DFT results

La3Hg2 (I4/mmm); HSE06 hybrid DFT; E_f -0.46 eV atom⁻¹
intermetallic MgLaAg2Al (I-4m2); PET-OMat-S (machine-learned potential); E_f -0.29 eV atom⁻¹
titanium(IV) oxide (Pnma); HSE06 hybrid DFT (remark: doubtful: it includes the strain energy of another functional's geometry); E_f -3.17 eV atom⁻¹ [lab value: TiO2 (phase not stated): formation enthalpy -939.7 kJ/mol (298.15 K)]
TaSi4C3Ge2 (Cm); DFT (PBEsol); E_f 0.22 eV atom⁻¹
iridium boride Ir2B (Pnnm); DFT (PBEsol); E_f -0.03 eV atom⁻¹
intermetallic VGa (Cmmm); DFT (PBEsol) (remark: doubtful: it relaxed to a cell whose proportions differ from the given one's by over 8%); E_f -0.23 eV atom⁻¹
Ru3ZnSiGe (I4/mmm); OFR2 (remark: doubtful: it includes the strain energy of another functional's geometry); E_f -0.28 eV atom⁻¹
barium silver germanide BaAg2Ge3 (P6/mmm); r²SCAN+D3(BJ)-ATM; E_f -0.15 eV atom⁻¹
HgBe2SSe2 (P3m1); HSE06 hybrid DFT; E_f -0.63 eV atom⁻¹
Cs2TeN2 (R-3m); MS2 (remark: doubtful: it includes the strain energy of another functional's geometry); E_f -0.67 eV atom⁻¹
calcium lead fluoride Ca3PbF8 (Pm-3m); r2SCAN meta-GGA; E_f -3.82 eV atom⁻¹
intermetallic NiRhAl2 (R3m); r²SCAN+rVV10; E_f -0.27 eV atom⁻¹